LC-ωPBE-D3(BJ)/SMD//B3LYP-D4 run on the aqueous cleavage of the Si-Ge bond of Si(GeH3)(OH)2-GeH3 (a cluster model of SiGe) by H3PO4, 3 further explicit waters, etchant at 1 mol/L, associative path (remark: this method missed its lab check; in ωB97M-V/SMD it lies below a neighboring minimum, so is no barrier from that side) finished: G_rel of the 3rd TS (H transfer, T = 25 °C, zero at separated reactants) = 64.6 kJ/mol
HSE06 run on amorphous In-Sn-Zn oxide (In:Sn:Zn = 1:1:1) (remark: a learned potential made the glass; not checked against measurements; this method's gaps are too narrow, to judge by measurements on In-Ga-Zn oxides; larger cells give narrower gaps) finished: calculated band gap counting localised tail states as part of the bands = 2.08 eV
HSE06 on r2SCAN geometries run on β-Ga2O3 (C2/m) with Si on 2.5% of the Ga sites (9.5×10²⁰ cm⁻³), periodic array of neutral dopants, site beside 4 O, at the undoped r2SCAN lattice, no spin-orbit coupling (remark: not checked against measurements) finished: doping-induced valence band edge shift (aligned at the host cores) = -0.027 eV, valence-band-edge spectral weight after doping = 95 %, fraction of the valence band edge state on silicon = 0.0 %, energy shift of the bottom of the conduction band on doping, with the cores of the host atoms lined up = -0.133 eV, fraction of spectral weight preserved at the conduction band edge = 99 %, Si-projected weight of the conduction-band edge = 0.6 %
PBEsol run on Mo self-diffusion along the Σ5 (210)[001] symmetric tilt grain boundary in bcc Mo (remark: the same calculation in r2SCAN missed its lab check; may depend on the cell's width) finished: Mo self-interstitial formation energy = 2.08 eV
r2SCAN run on substitutional hydrogen on an oxygen site, H_O, in amorphous indium gallium zinc oxide (In:Ga:Zn = 2:3:1), charge -1, with H bonded to Ga at 1.65 Å, Zn at 1.72 Å, and 2.53 Å from the nearest O (remark: a learned potential made the glass; this method's wavenumbers just missed their lab check) finished: highest harmonic wavenumber of H = 1740 1/cm, net atomic charge of H from Bader analysis = -0.45 e
ωB97M-V//ωB97X-D3(BJ) run on gas-phase dissociative electron attachment e⁻ + WO2(OEt)2 → WO(OEt)2⁻ + O (remark: not checked against measurements) finished: thermochemical threshold at 0 K = 6.28 eV
r2SCAN run on wurtzite ZnO [#186], Zn-site Ca finished: Bader charge of the Ca atom in charge state 0 = 1.53 e
rev-vdW-DF2 run on elementary step SiHF2* + * → SiHF* + F* on CoSi2(111) with Si termination (remark: this method missed its lab check) finished: barrier height from the adsorbed reactant to the transition state = 0.47 eV